Computed values

The (0001) surface of GaP (R-3m) (6.4 Å film) was studied in HSE06, where its E<sub>vac</sub> − E<sub>VBM</sub> equals 5.25 eV. In the lab, GaP (F-43m) shows an ionisation energy of 6.01 eV.
Substitutional Ni on the Zn site (Ni<sub>Zn</sub>) (site 2 of 3) in Y<sub>6</sub>Zn<sub>5</sub>Sn (C2/m) (1 in 10) was studied in r2SCAN, where its unit-cell parameter a equals 8.779 Å, its length of lattice vector b equals 15.21 Å, its cell length c equals 5.066 Å, its average distance from the impurity site to the 8 nearest atoms equals 2.999 Å and its ΔV<sub>atom</sub>/V<sub>atom</sub> equals -1.406 %.
Within r2SCAN+SOC, AuAl (P6<sub>3</sub>/mcm) is found to have an average volume per atom of 18.7 Å^3/atom.
Within rev-vdW-DF2, a neutral Ca vacancy (V<sub>Ca</sub>) (next to 1 Al, 6 Ca and 7 Mg) in Ca<sub>6</sub>Mg<sub>5</sub>Al (C2/m) (24-atom cell) is found to have a density of electronic states g(E) within roughly 0.4 eV on either side of the Fermi level of 0.794 states/eV per atom.
The (101) surface of ThFe<sub>2</sub>Ge<sub>2</sub> (I4/mmm) (7.5 Å film) was studied in HSE03 (remark: doubtful: the cells may differ in a second way, such as a distortion that only some of them made, so their differences needn't come from the stated change), where its density of electronic states g(E) within roughly 0.2 eV on either side of the Fermi level equals 0.493 states/eV per atom.
Substitutional Sn on the Nb site (Sn<sub>Nb</sub>) in Sc<sub>3</sub>NbO (R-3m) (1 in 7) was studied in r2SCAN+D3(BJ)-ATM, where its density of electronic states g(E) within roughly 0.4 eV on either side of the Fermi level equals 0.833 states/eV per atom.
Within HSE06, Y<sub>2</sub>LuScO<sub>6</sub> (P2<sub>1</sub>/c) is found to have a computed lowest direct bandgap of 6.085 eV.
Within r2SCAN, a neutral Ag vacancy (V<sub>Ag</sub>) (site 2 of 4) in Ag<sub>9</sub>Al<sub>2</sub>Sn (P4/mmm) (24-atom cell) is found to have a density of electronic states g(E) within roughly 0.4 eV on either side of the Fermi level of 0.307 states/eV per atom.
Within PBEsol+DMFT, a neutral C self-interstitial (C<sub>i</sub>) in Fe<sub>3</sub>C (P6<sub>3</sub>22) (24-atom cell) is found to have a maximum dynamically screened moment of a d shell in the paramagnetic state of 1.333 Bohr magnetons and a maximum equal-time d-shell moment of 2.145 Bohr magnetons.
Within r2SCAN, neutral B at an interstitial site (B<sub>i</sub>) in IrPdGe<sub>2</sub> (Pmn2<sub>1</sub>) (32-atom cell) is found to have a density of electronic states g(E) within roughly 0.4 eV on either side of the Fermi level of 0.282 states/eV per atom.
Within PET-OMat-S (machine-learned potential), Ca<sub>2</sub>SnTe<sub>3</sub> (Immm) (remark: without LO-TO splitting) is found to have a top zone-centre optical mode of 170 1/cm.
Within PBEsol, substitutional Si on the C site (Si<sub>C</sub>) in V<sub>3</sub>C (Cmcm) (1 in 6) is found to have a density of electronic states g(E) within roughly 0.4 eV on either side of the Fermi level of 0.629 states/eV per atom.
Mn<sub>3</sub>Ir<sub>2</sub>Pt<sub>10</sub>Ga (Pmm2) (far pair) was studied in LDA (remark: doubtful: it includes the strain energy of another functional's geometry), where its defect pairing energy (negative when pairing is favourable) equals 0.115 eV.
Substitutional vanadium on the Zr site (site 1 of 3) in Zr<sub>3</sub>MoAl<sub>2</sub>N<sub>2</sub> (P3m1) (1 in 12) was studied in r2SCAN+SOC, where its density of electronic states g(E) within roughly 0.4 eV on either side of the Fermi level equals 0.445 states/eV per atom.
Within TM, substitutional Ba on the Sr site (Ba<sub>Sr</sub>) (9-fold site) in Sr<sub>3</sub>Cu<sub>2</sub>O<sub>7</sub> (I4/mmm) (1 in 12) is found to have a density of electronic states g(E) within roughly 0.4 eV on either side of the Fermi level of 0.537 states/eV per atom.
Within r2SCAN+rVV10, the (110) surface of MnNiSn (F-43m) (6.1 Å film) is found to have a WF of 4.41 eV.
Ta<sub>2</sub>RuCo<sub>2</sub>Ni<sub>3</sub> (Amm2) was studied in SevenNet-l3i5 (machine-learned potential), where its formation energy from the elements equals -0.29 eV/atom.
Sr<sub>2</sub>N<sub>2</sub>I (P-1) was studied in PBEsol (remark: doubtful: it relaxed to a cell whose proportions differ from the given one's by over 8%), where its density of electronic states g(E) within roughly 0.4 eV on either side of the Fermi level equals 0.400 states/eV per atom.
Within PBEsol, ScInS<sub>2</sub> (R-3m) is found to have an elastic stiffness constant C<sub>33</sub> of 111.0 GPa, an elastic stiffness constant C<sub>44</sub> of 28.60 GPa, a Poisson's ratio from the Hill-averaged bulk and shear moduli of 0.257, a polycrystalline longitudinal sound velocity of 4.736 km/s, a S-wave velocity of the polycrystalline material of 2.707 km/s and an elastic Debye temperature θ<sub>D</sub> of 321.5 K.
Substitutional Sb on the Hg site (Sb<sub>Hg</sub>) in MgHgZn<sub>2</sub>Te<sub>4</sub> (I-4) (1 in 4) was studied in PBEsol, where its computed maximum bandgap in the neighbourhood of the Fermi energy equals 0.298 eV and its computed energy gap between occupied and unoccupied states equals 0.000 eV.
Within r2SCAN, NiAu2Sb6 (P-31m) is found to have a unit-cell parameter a of 6.862 Å and a cell length c of 5.465 Å.
Within r2SCAN, the (010) surface of Li2S (Pnma) (7.5 Å film) is found to have an E<sub>vac</sub> − E<sub>VBM</sub> of 4.94 eV.
The (11-20) surface of SrY<sub>2</sub>S<sub>3</sub> (P-3m1) (5.9 Å film) was studied in r2SCAN+SOC, where its density of electronic states g(E) within roughly 0.2 eV on either side of the Fermi level equals 0.477 states/eV per atom.
A neutral Sb-on-P antisite (Sb<sub>P</sub>) (site 2 of 2) in In<sub>3</sub>NPSb (Cm) (36-atom cell, from the pure elements) was studied in r2SCAN, where its ΔE<sub>f</sub> equals 0.92 eV.
A neutral Al vacancy (V<sub>Al</sub>) (site 3 of 3) in MgLa<sub>2</sub>Zn<sub>3</sub>Al<sub>4</sub> (P-4m2) (30-atom cell) was studied in r2SCAN, where its density of electronic states g(E) within roughly 0.4 eV on either side of the Fermi level equals 0.396 states/eV per atom.
The (10-10) surface of Sc<sub>3</sub>Ir<sub>2</sub>In<sub>3</sub> (P-62m) (6.4 Å film) was studied in HSE06, where its computed band gap equals 0.00 eV.
A neutral Zn vacancy in Y2ZnAl (Amm2) (24-atom cell) was studied in r2SCAN, where its maximum atomic displacement in the host lattice equals 0.136 Å.
Within MGGAC, a neutral Au vacancy in Ti5Au2Al (I4/mmm) (32-atom cell) is found to have a density of electronic states g(E) within roughly 0.4 eV on either side of the Fermi level of 1.027 states/eV per atom.
Substitutional Cd on the Mn site (Cd<sub>Mn</sub>) in Heusler Co<sub>2</sub>MnGa (1 in 8) was studied in SevenNet-l3i5 (machine-learned potential), where its substitutional energy equals 2.03 eV.
The (10-10) surface of Y<sub>3</sub>NiAl<sub>3</sub>Ge<sub>2</sub> (P-62m) (17.9 Å film) was studied in r2SCAN+rVV10, where its γ<sub>surf</sub> equals 1.34 J/m².
The (010) surface of Mg<sub>2</sub>Ir<sub>3</sub>Zn<sub>3</sub> (Amm2) (17.8 Å film) was studied in r2SCAN, where its γ<sub>surf</sub> equals 1.57 J/m².
The (100) surface of CdZn<sub>4</sub>S<sub>2</sub>Se<sub>3</sub> (Imm2) (7.9 Å film) was studied in HSE06, where its γ<sub>surf</sub> equals 0.36 J/m².